GaSb (F-43m), recoiling Ga atom, bonded to 4 Sb, 144-atom cell at 0 K, kicked along [-1 1 0.2], 43° from pointing at a bonded neighbour, on a line that passes 0.6 Å from the Ga atom 4.3 Å ahead, one trajectory after a recoil of 7.57 eV by r²SCAN molecular dynamics -> final number of gallium vacancies (V_Ga) 1, final number of antimony vacancies (V_Sb) 0.00, total number of atoms left in interstitial, off-lattice or antisite positions 1, number of replacement atoms (excluding antisites) 0.00, final distance of the primary recoil atom from its original lattice site 5.2 Å